Calculated properties

| Formula | Symmetry | Method | Bare plasma frequency ω<sub>pl</sub> [eV] | rms Fermi velocity ⟨v_F²⟩^(1/2) [×10⁵ m/s] | Figure of merit ρ<sub>0λ</sub> [×10⁻¹⁶ Ω m²] | ω<sub>p</sub>,min [eV] | max. plasma freq. [eV] | Resistivity × MFP along the best axis [×10⁻¹⁶ Ω m²] |
|---|---|---|---|---|---|---|---|---|
| CoNiPd2 | P-1 | r2SCAN meta-GGA | 5.53 | 4.33 | 9.45 | 5.10 | 5.81 | 7.85 |